First-principles data

tetragonal RuIr2Co intermetallic in P4/mmm, no. 123, (1 1 0) face, 7.5 Å slab | LDA | work function 5.5 eV
Sr2Pd4GeBi3 in P-4m2, neutral Pd-on-Bi antisite (5-fold site), 30-atom cell | HSE06 | density of states within about 0.4 eV of the Fermi level 0.439 states/eV per atom
FeRhAl2 in P4/mmm, (110) surface, 4.1 Å film | r2SCAN | surface energy 1.8 J/m2
NbFeNi2 in I4/mmm, (100) surface, 3.6 Å film | HSEsol (remark: doubtful: it includes the strain energy of another functional's geometry) | surface energy 2.5 J/m2